Simulation summary

Q: What does r2SCAN give for Y3Pt4Ge6 (yttrium platinum germanide) in P21/m, No. 11?
A: The E_f is -0.94 eV/atom.